First-principles data

hexagonal CoNiP (P-62m) by PET-OMat-S (machine-learned potential) => formation energy per atom -0.5 eV/atom
Mg3 Sn1, (0001) film, about 10 Å thick, with In for the outermost Mg by DFT (LDA) => computed electronic band gap 0.0 eV
Cd2 Mg1 S3 (P3m1), P dopant on a S site (next to 1 Cd and 3 Mg), 1 in 12 by DFT-PBEsol => lattice parameter a 4.084 angstrom, c-axis length 10.05 angstrom, doped-site bond distance d_avg, averaged over the 4 nearest neighbours 2.517 angstrom, relative change in mean atomic volume 0.696 %
C2 Nb1 Si1 (P6₃mc) by DFT (LDA) => density of states N(E) averaged over approximately EF ± 0.4 eV 0.387 states/eV per atom
Hf1 S1 Te1 (P3m1), As dopant on a S site, 1 in 9 by r²SCAN+D3(BJ) => density of states N(E) averaged over approximately EF ± 0.4 eV 0.121 states/eV per atom
Ge7 Pb1 (P3m1), neutral Ge self-interstitial, 32-atom cell by DFT (LDA) => density of states N(E) averaged over approximately EF ± 0.4 eV 0.213 states/eV per atom
Ga1 Zr2 (I4/mcm) by PW91 => density of states N(E) averaged over approximately EF ± 0.4 eV 1.024 states/eV per atom
barium carbonate (C2/m) by DFT-PBEsol => lattice parameter a 7.359 angstrom, b lattice parameter 5.259 angstrom, c-axis length 8.739 angstrom, mass per unit volume 4.236 g/cm3, mean distance to the closest neighbouring atom 1.568 angstrom, lattice parameter β (conventional cell) 113.8 deg [expt.: BaCO3 (Pnma): density 4.3 g/cm³ (288 K)]
(1 1 0) Au1 Ge1 Sc1 surface (F4̄3m), 8.9 Å film by optB88-vdW (remark: doubtful: it includes the strain energy of another functional's geometry) => surface energy γ 1.6 J/m2
HfSn2S3Se3, sheet by WC (remark: doubtful) => EA 5.5 eV
KInBr2 (P-3m1), neutral Br interstitial, 36-atom cell by RPBE => net spin magnetization integrated over the cell 0.983 μ_B, maximum local spin moment 0.091 μ_B
(0 1 0) Na6 Sn2 Zn1 surface (C2/m), 8.1 Å film by PET-OMat-S (machine-learned potential) => surface energy γ 0.3 J/m2
rhombohedral Bi (R-3m) by DFT-PBE => lattice parameter a 4.590 angstrom, c-axis length 12.10 angstrom, mass per unit volume 9.435 g/cm3, mean distance to the closest neighbouring atom 3.111 angstrom, shortest interatomic distance 3.111 angstrom [expt.: a = 4.56, c = 11.87 Å (single crystal), density 9.78 g/cm³ (printed as specific gravity)]
(0 1 0) In1 N5 Sc3 Y1 surface (Imm2), 6.9 Å film by DFT-r2SCAN => ionisation energy 3.8 eV
(0001) In2 Pt3 surface (P6₃/mmc), 6.9 Å film by DFT-PBEsol => mean distance to the closest neighbouring atom 2.700 angstrom, film thickness t from the outermost nuclear positions 4.672 angstrom, shortest interatomic distance 2.676 angstrom
Ga1 In1 O2, sheet by DFT-PBE => lattice parameter a 3.280 angstrom, thickness t measured between outermost atomic centres 4.242 angstrom
F2 I1 Na1 O2 (Cmcm), Pb dopant on a Na site, 1 in 4 by WC (remark: doubtful) => net spin magnetization integrated over the cell 0.333 μ_B, maximum local spin moment 0.057 μ_B
(0 0 1) N5 Ti4 Zr1 surface (Immm), 15.3 Å film by DFT-PBE => vacuum work function 3.0 eV
Ru1 Te1 Ti1 (F4̄3m), Se dopant on a Te site, 1 in 8 by DFT-r2SCAN => lattice parameter a 6.079 angstrom, doped-site bond distance d_avg, averaged over the 4 nearest neighbours 2.595 angstrom, relative change in mean atomic volume -1.284 %
CdI2-type MgBr2 (P-3m1), sheet, 3 layers by PBE+D3 => EA 2.4 eV
In2CS (P3m1) by HSE03 => computed minimum direct energy gap 0.318 eV
WMo2S3Se3 (Cm), sheet, 1 layer by LAK => computed minimum direct energy gap 1.758 eV
(101̄0) NiAs-type scandium monotelluride surface, 3.5 Å film by DFT-PBEsol => density of states N(E) averaged over approximately EF ± 0.2 eV 1.046 states/eV per atom
Al4 C1 (R3̄m) by DFT-PBE => atomic volume 20 Å3/atom